DFT results

## Zr2Ag (I4/mmm), (001) surface plane, film thickness 17.9 Å
DFT-PBEsol results
average nearest-neighbour interatomic distance: 2.965 Å
slab thickness between the outermost nuclei: 15.61 Å
minimum nearest-neighbour distance: 2.946 Å

## GaAlPAs (P3m1), (11-20) surface, 9.8 Å film
DFT (r2SCAN) results
average nearest-neighbour interatomic distance: 2.368 Å
slab thickness between the outermost nuclei: 8.419 Å
minimum nearest-neighbour distance: 2.286 Å

## In2SeS (Pmn2_1), (100) surface plane, film thickness 4.1 Å
DFT-PBE results
average nearest-neighbour interatomic distance: 2.556 Å
slab thickness between the outermost nuclei: 3.216 Å
minimum nearest-neighbour distance: 2.487 Å

## MoReS2Se2 (Cm), nanosheet, 2 layers thick
PBE+D3(BJ) results
average nearest-neighbour interatomic distance: 2.429 Å
thickness excluding van der Waals radii: 9.608 Å
average spacing between adjacent layers: 6.188 Å

## RuCu (R-3m), (10-10) surface, 3.8 Å film
DFT-PBEsol results
average nearest-neighbour interatomic distance: 2.459 Å
slab thickness between the outermost nuclei: 3.183 Å
minimum nearest-neighbour distance: 2.399 Å

## SbGaSe2Te (C2/m), nanosheet, 2 layers thick
PBE+D3(BJ) results
average nearest-neighbour interatomic distance: 2.596 Å
thickness excluding van der Waals radii: 18.22 Å
average spacing between adjacent layers: 10.54 Å

## Ga3Se2S (Cm), nanosheet, 2 layers thick
PBE+D3(BJ) results
average nearest-neighbour interatomic distance: 2.417 Å
thickness excluding van der Waals radii: 12.84 Å
average spacing between adjacent layers: 7.915 Å

## YInN2 (P4/mmm), (110) surface plane, film thickness 7.2 Å
DFT-PBEsol results
average nearest-neighbour interatomic distance: 2.320 Å
slab thickness between the outermost nuclei: 4.758 Å
minimum nearest-neighbour distance: 2.277 Å

## WMoTe4 (Pmn2_1), nanosheet, 2 layers thick
PBE+D3(BJ) results
average nearest-neighbour interatomic distance: 2.740 Å
thickness excluding van der Waals radii: 10.98 Å
average spacing between adjacent layers: 6.826 Å

## ZrTiBr2 (P3m1), sheet, 2 layers
PBE+D3(BJ) results
average nearest-neighbour interatomic distance: 2.686 Å
thickness excluding van der Waals radii: 15.39 Å
average spacing between adjacent layers: 9.322 Å

## In3PAs2 (P3m1), (11-20) surface plane, film thickness 4.2 Å
DFT-PBEsol results
average nearest-neighbour interatomic distance: 2.541 Å
slab thickness between the outermost nuclei: 2.786 Å
minimum nearest-neighbour distance: 2.485 Å

## IrCo3Ru2 (P-3m1), (10-10) surface, 6.8 Å film
DFT-PBEsol results
average nearest-neighbour interatomic distance: 2.453 Å
slab thickness between the outermost nuclei: 5.858 Å
minimum nearest-neighbour distance: 2.366 Å

## alpha-Sr2VO4 (I4/mmm), (001) surface, 12.6 Å film
DFT-PBEsol results
average nearest-neighbour interatomic distance: 2.101 Å
slab thickness between the outermost nuclei: 10.24 Å
minimum nearest-neighbour distance: 1.891 Å

## berndtite (SnS2) (P-3m1), nanosheet, 4 layers thick
r2SCAN+D3(BJ) results
average nearest-neighbour interatomic distance: 2.569 Å
thickness excluding van der Waals radii: 20.81 Å
average spacing between adjacent layers: 5.960 Å

## stishovite (SiO2) (P42/mnm), (001) surface, 5.4 Å film
DFT-PBEsol results
average nearest-neighbour interatomic distance: 1.674 Å
slab thickness between the outermost nuclei: 6.049 Å
minimum nearest-neighbour distance: 1.674 Å

## Th2CeO6 (Immm), (001) surface plane, film thickness 17.5 Å
DFT (r2SCAN) results
average nearest-neighbour interatomic distance: 2.338 Å
slab thickness between the outermost nuclei: 15.52 Å
minimum nearest-neighbour distance: 2.252 Å

## PbO-type FeTe, nanosheet, 3 layers thick
PBE+D3(BJ) results
average nearest-neighbour interatomic distance: 2.553 Å
thickness excluding van der Waals radii: 16.42 Å
average spacing between adjacent layers: 6.368 Å

## CoCu4, thin film exposing the (100) face, parent-cubic {211} orientation, thickness of about 7 Å, with replacement of the outermost copper by silver
DFT-PBEsol results
average nearest-neighbour interatomic distance: 2.463 Å
thickness excluding van der Waals radii: 6.975 Å
nearest-neighbour distance from a substitution site to the rest of the slab: 2.599 Å

## PdCoO2 delafossite, (11-20) surface plane, film thickness 4.3 Å
DFT-PBE results
average nearest-neighbour interatomic distance: 1.879 Å
slab thickness between the outermost nuclei: 2.802 Å
minimum nearest-neighbour distance: 1.834 Å

## Cr3Te2Se (P-6m2), (11-20) surface plane, film thickness 5.7 Å
DFT-PBEsol results
average nearest-neighbour interatomic distance: 2.621 Å
slab thickness between the outermost nuclei: 3.797 Å
minimum nearest-neighbour distance: 2.515 Å

## MgPb (Pmma), (001) surface plane, film thickness 21.4 Å
DFT-PBEsol results
average nearest-neighbour interatomic distance: 3.175 Å
slab thickness between the outermost nuclei: 18.69 Å
minimum nearest-neighbour distance: 3.135 Å

## orthorhombic MgGeN2, (010) surface plane, film thickness 10.0 Å
DFT-PBEsol results
average nearest-neighbour interatomic distance: 1.879 Å
slab thickness between the outermost nuclei: 8.574 Å
minimum nearest-neighbour distance: 1.747 Å

## TaP4 (P4/mmm), (101) surface plane, film thickness 10.8 Å
DFT-PBEsol results
average nearest-neighbour interatomic distance: 2.254 Å
slab thickness between the outermost nuclei: 9.086 Å
minimum nearest-neighbour distance: 2.126 Å

## TiTaSiGe (Cm), (010) surface plane, film thickness 7.1 Å
DFT-PBE results
average nearest-neighbour interatomic distance: 2.517 Å
slab thickness between the outermost nuclei: 5.657 Å
minimum nearest-neighbour distance: 2.472 Å

## Ta2NbP3 (P-62m), (10-10) surface plane, film thickness 19.7 Å
DFT (r2SCAN) results
average nearest-neighbour interatomic distance: 2.512 Å
slab thickness between the outermost nuclei: 18.49 Å
minimum nearest-neighbour distance: 2.447 Å

## SnBiSbTe4 (R3m), nanosheet, thickness 1 layer
rev-vdW-DF2 results
average nearest-neighbour interatomic distance: 3.089 Å
thickness excluding van der Waals radii: 11.24 Å
a: 4.373 Å

## Ir2Co3 (Immm), (001) surface plane, film thickness 19.4 Å
DFT-PBE results
average nearest-neighbour interatomic distance: 2.470 Å
slab thickness between the outermost nuclei: 17.79 Å
minimum nearest-neighbour distance: 2.383 Å

## WTi3C4 (R-3m), (11-20) surface plane, film thickness 4.6 Å
DFT-PBEsol results
average nearest-neighbour interatomic distance: 2.083 Å
slab thickness between the outermost nuclei: 3.157 Å
minimum nearest-neighbour distance: 2.031 Å

## SnCd2Te3 (I4/mmm), (100) surface plane, film thickness 8.8 Å
DFT-PBE results
average nearest-neighbour interatomic distance: 2.903 Å
slab thickness between the outermost nuclei: 7.254 Å
minimum nearest-neighbour distance: 2.859 Å

## chalcopyrite CuInSe2 (I-42d), (110) surface plane, film thickness 6.2 Å
DFT-PBE results
average nearest-neighbour interatomic distance: 2.440 Å
slab thickness between the outermost nuclei: 4.587 Å
minimum nearest-neighbour distance: 2.364 Å

## Zn3S2Se (R3m), (11-20) surface plane, film thickness 7.7 Å
DFT-PBEsol results
average nearest-neighbour interatomic distance: 2.290 Å
slab thickness between the outermost nuclei: 6.376 Å
minimum nearest-neighbour distance: 2.242 Å

## Ge3C (P-6m2), (11-20) surface, 9.0 Å film
DFT-PBEsol results
average nearest-neighbour interatomic distance: 2.094 Å
slab thickness between the outermost nuclei: 8.832 Å
minimum nearest-neighbour distance: 1.354 Å